baddeleyite-type HfO2, V_O-V_O associate, lowest formation energy configuration for each q by DD-r²SCAN (remark: the pair may not be bound; not checked against measurements) -> trace of the relaxation volume tensor for q = +2, EF at the VBM -1.6 Å^3, Ω_rel for q = +2 with EF at the conduction-band minimum 0.9 Å^3, ∂E^f/∂ε_biax, (001) plane, tensile ε > 0, q = +2, EF = VBM 22 meV/%, strain derivative of the defect formation energy under uniaxial tension along [100], charge state +2, Fermi level at the VBM 47 meV/%
transition state of the gas-phase silylation Ir(acac)(CO)2 + SiH2Cl2 → Ir(SiHCl2)(CO)2 + Hacac, singlet path, step 2 of 2; Hacac: acetylacetone (enol), acac: acetylacetonate by ωB97X-D3(BJ) -> scissile Ir–O bond distance 2.02 Å, bond order (Mayer) of the Ir–O bond broken on going from reactants to products 0.52, scissile H–Si bond distance 2.75 Å, bond order (Mayer) of the H–Si bond broken on going from reactants to products 0.05, r(Ir–Si) for the bond made in the reaction 2.36 Å, Mayer bond order of the new Ir–Si bond made by the reaction 0.88
H adatom on Rh(111) precovered with 5.7 CO per nm², periodic surface cell of 1.57 square nanometres by rev-vdW-DF2 (remark: this method missed its lab check on clean surfaces; the clean surface's cell may differ in width) -> shift in adsorption energy vs. the clean surface (positive if weaker) -0.05 eV
dimerized 2×1 (100) surface of Si0.5Ge0.5 with one hydrogen atom chemisorbed on each dimer atom, band of the Ge-H stretch of GeH bonded to Ge and two Si (one mode per cell) at the reacting site before the step Si-H* + Hf(NMe2)4 → Si-Hf(NMe2)3* + HNMe2, slab model with a cell area of 1.2 nm² by DFT (PBEsol) (remark: not checked against measurements; one random arrangement of the alloy; rough, from few k-points) -> in-plane infrared intensity Ix + Iy per cell 28 km/mol
initially clean RuAl(110) after adsorption of 8.0 N atoms per nm², reaction N(g) → N(surface), in-plane supercell area: 1.00 nm2 by r²SCAN+rVV10 (remark: this method missed its lab check; r2SCAN+rVV10's magnetism here may be an artefact; this coverage is unstable against its neighbours, or a lower structure was missed) -> average ΔE of reaction over the coverage range from zero to the present coverage -5.29 eV
decomposition of surface-bound CHC(C)O to surface-bound CC(C)O and hydrogen adatom on Mo(321) by optB88-vdW//rev-vdW-DF2 (remark: the same calculation in rev-vdW-DF2 missed its lab check) -> reaction barrier measured from the adsorbed reactant 1.05 eV
Σ67(337)[1-10] symmetric tilt grain boundary of fcc Cu by DFT (r2SCAN) (remark: not checked against measurements; a lower structure may exist; the work of separation may be too high; may not be converged; may depend on the cell's size) -> separation energy 3.01 J/m2
amorphous-phase Ga2O3, O atom (neighbours Ga at 1.85 Å (which has 4 O), Ga at 1.88 Å (4 O), Ga at 1.92 Å (4 O); 3.63 Å from the defect) at an O vacancy holding one H (charge 0; as H on metal; the missing O was bonded to 3 Ga; nearest metals Ga at 1.7 Å, Ga at 1.9 Å, Ga at 2.1 Å, Ga at 2.8 Å and Ga at 3.1 Å) by HSE06 on r²SCAN geometries (remark: not checked against measurements; a learned potential made the glass; this form is never the stable one in HSE06) -> one-third of the trace of the ¹⁷O hyperfine tensor -117 MHz, principal ¹⁷O HFCC (smallest in magnitude) -106 MHz, intermediate-magnitude principal component of the oxygen-17 hyperfine interaction -106 MHz, ¹⁷O HFC tensor principal value of greatest magnitude -138 MHz